* amorphous SiO2 with 4.1 OH per nm², bis(2,4-dimethylpentadienyl)ruthenium adsorbed on a full inhibitor layer of acetic acid (bound by AcOH + OH* → C2H3O2* + H2O; 3.4 per nm²), 1.45 nm² cell, gas at 10 Pa: transition-state theory on ωB97M-V//r2SCAN+rVV10 (remark: not checked against measurements; one patch of a glass that a learned potential made; the slab has a lower form; with estimated vibrations) log10(θ) at adsorption-desorption equilibrium for the intact molecule, 250 °C, reactions ignored -7.5